{"formula": "Fr2AmO2F4", "sg": "C2/m", "xc": "r²SCAN", "local magnetic moment on Am [μ_B]": 2.60, "local magnetic moment on O [μ_B]": -0.17}
{"formula": "TiCoCu", "sg": "I4mm", "xc": "r²SCAN", "local magnetic moment on Ti [μ_B]": -0.33, "local magnetic moment on Co [μ_B]": 1.30, "local magnetic moment on Cu [μ_B]": -0.04}
{"formula": "FeAlAm₃S₇", "sg": "P6₃", "xc": "r²SCAN", "local magnetic moment on Fe [μ_B]": -3.64, "local magnetic moment on Am [μ_B]": 5.97}
{"formula": "CsNaRuF₆", "sg": "P312", "xc": "r²SCAN", "local magnetic moment on Ru [μ_B]": 1.20, "local magnetic moment on F [μ_B]": 0.06}